First-principles data

Formula & Space group & System & Method & Remark & Substitution energy [eV] \\
\hline
NbMoSe3Te & P3m1 & S substituting for Se (site 1 of 3), 1 in 12 & MACE-MPA-0 (machine-learned potential) & doubtful: it includes the strain energy of another functional's geometry & 0.0 \\
GaAlNP & P3m1 & As substituting for P (next to 1 Al and 3 Ga), under -1% of biaxial strain in the (0001) plane (on the ordered crystal's own axes), 1 in 8 & LDA & - & 0.7 \\
Ga2CS & R3m & Se substituting for S, 1 in 7 & PBE+D3(BJ) & - & 0.6 \\
NbMoAs$_{2}$ & #164 & Sn replacing As (site 2 of 2), 1 in every 16 substituted & MACE-MPA-0 (machine-learned potential) & - & 1.3 \\
Bi$_{4}$Sb$_{2}$Te$_{9}$ & #2 & Sc replacing Sb, 1 in every 4 substituted & vdW-DF-cx & doubtful: it includes the strain energy of another functional's geometry & -2.7 \\
zinc-blende GaP & F-43m & Si substituting for P, 1 in 16 & SevenNet-l3i5+D3(BJ) (machine-learned potential) & - & 1.2 \\
GeSi$_{4}$C & #156 & As replacing Ge, biaxially strained by -2% in the ordered crystal's own (0001) plane, 1 out of 4 & PET-OMat-S (machine-learned potential) & - & -0.1 \\
Mo$_{5}$B$_{2}$Si & #69 & Zn replacing Si, 1 in every 4 substituted & PET-OMat-S (machine-learned potential) & - & 1.6 \\
Ga3AlN4 & P3m1 & C substituting for N (site 3 of 4), 1 in 16 & LDA & doubtful: it includes the strain energy of another functional's geometry & 4.1 \\
ordered Mg$_{0.5}$Zn$_{0.5}$O & #6 & Ga replacing Zn (site 1 of 3), 1 in every 6 substituted & PBE & - & 1.0 \\
cotunnite-type CaH$_{2}$ & #62 & Cu replacing Ca, 1 in every 8 substituted & MACE-MPA-0 (machine-learned potential) & - & 2.9 \\
WIr$_{3}$O$_{8}$ & #65 & As replacing O (site 1 of 3), 1 in every 16 substituted & PBE & doubtful & 3.1 \\
ScBiO2Te & I4mm & Ge substituting for Bi, 1 in 5 & PET-OMat-S (machine-learned potential) & - & 0.1 \\
TiSn$_{2}$S$_{6}$ & #164 & Sb replacing Sn, 1 in every 8 substituted & r2SCAN & doubtful: it includes the strain energy of another functional's geometry & 1.2 \\
BiSbSe$_{2}$Br$_{2}$ & #11 & As replacing Se (next to 3 Sb), 1 in every 8 substituted & r²SCAN+D3(BJ) & doubtful: it includes the strain energy of another functional's geometry & 1.6 \\
CdZnSeTe & #160 & Cl replacing Se, 1 in every 7 substituted & PBE & - & 0.6 \\